DFT results

Compound & Symmetry & Case & Functional & Remark & Result \\
\hline
YAsS4 & P-1 & - & HLE17 & - & calculated band gap 1.87 eV \\
Hf6Fe5Co & Immm & (001) surface, 13.2 Å film & PBEsol & - & net moment 0.09 μB/atom \\
tetragonal GaCu$_{2}$Ti$_{3}$ & P4/mmm & - & r²SCAN & - & energy of formation -0.22 eV/atom \\
cubic PoSe$_{3}$ & Im$\bar{3}$m & (001) surface, 14.7 Å film & HSE06 & doubtful & work function 5.28 eV \\
tetragonal Sn$_{2}$Ag$_{6}$Sr & P4/mmm & neutral vacant Sn site, 36-atom cell, from the pure elements & BEEF-vdW & doubtful: it includes the strain energy of another functional's geometry & defect formation energy 0.63 eV \\
Ag3Cu2Al3 & R3m & Hg substituting for Al (next to 9 Al and 3 Cu), 1 in 12 & PBEsol & - & substitution energy 0.65 eV \\
orthorhombic Zn$_{6}$NbTa & Pmm2 & - & rMS-RPBEl & - & density of states within about 0.4 eV of the Fermi level 0.532 states/eV per atom \\
tetragonal Ni$_{2}$PtRu & P4/mmm & (110) surface, 11.2 Å film & r²SCAN & - & work function 5.12 eV \\
cubic AlAg$_{2}$Y & Fm$\bar{3}$m & (110) surface, 7.1 Å film & HSE06 & - & density of states within about 0.2 eV of the Fermi level 0.445 states/eV per atom \\
monoclinic Zn$_{12}$Y & C2/m & - & HSE06 & - & density of states within about 0.4 eV of the Fermi level 0.189 states/eV per atom \\
orthorhombic AgNa$_{2}$AsS$_{4}$ & Pmn2$_{1}$ & - & revTPSS & doubtful: it includes the strain energy of another functional's geometry & energy of mixing from Ag3AsS4 and Na3AsS4 in the Pmn21 structure 7.211 meV/atom \\
tetragonal Au$_{5}$Ba$_{2}$Sb$_{3}$ & P$\bar{4}$m2 & - & PET-OMat-S (machine-learned potential) & - & highest zone-centre vibration of the computed cell 140.0 cm⁻¹ \\
Mg3PdAl3Ge2 & P-62m & (10-10) surface, 5.8 Å film & PBEsol & - & work function 4.17 eV \\
monoclinic KO$_{3}$I & P2$_{1}$/m & (010) surface, 12.7 Å film & PBEsol & - & electron affinity 2.73 eV \\
monoclinic Bi$_{6}$AuPt & C2/m & - & HSE12 & - & density of states within about 0.4 eV of the Fermi level 0.398 states/eV per atom \\
ZnV2O4 & I41/amd & P substituting for Zn, 1 in 4 & PBEsol & not the ground state & density of states within about 0.4 eV of the Fermi level 0.435 states/eV per atom; spin polarisation near the Fermi level 52.86 %; net spin moment of the cell 9.304 μB; largest spin moment on one atom 1.749 μB \\
monoclinic CuSO$_{3}$ & C2/m & neutral vacant O site (3-fold site), 30-atom cell, from the pure elements & HSE06+D3(BJ) & doubtful: it includes the strain energy of another functional's geometry & defect formation energy 3.10 eV \\
hexagonal AlMo$_{2}$Nb$_{2}$C$_{3}$ & P6$_{3}$/mmc & - & MS-B86bl & - & density of states within about 0.4 eV of the Fermi level 0.455 states/eV per atom \\
In$_{2}$Sr$_{2}$O$_{5}$ & - & (100) surface slab, about 14 Å thick (on the ordered crystal's own axes) & HSE06 & - & calculated band gap 2.62 eV \\
CrO$_{4}$Ru & Cmmm & (1 0 0) surface plane, film 12.6 angstroms in thickness & optB86b-vdW & doubtful & net moment 0.03 μB/atom \\
Cu3Au-type Pt$_{3}$Cr & - & (311) surface, 4.7 Å film & PBEsol & - & net moment 0.60 μB/atom \\
ScAuSi & P-6m2 & (11-20) surface, 6.3 Å film & PBEsol & - & calculated band gap 0.00 eV \\
tetragonal ZnMo$_{2}$Ti$_{3}$ & P4/mmm & - & rMS-RPBEl & doubtful: the average over energy may be far from the value at the Fermi level itself, and can even change the other way & density of states within about 0.2 eV of the Fermi level 1.157 states/eV per atom \\
W3Se2 & I4/mmm & - & OFR2 & - & density of states within about 0.4 eV of the Fermi level 0.732 states/eV per atom \\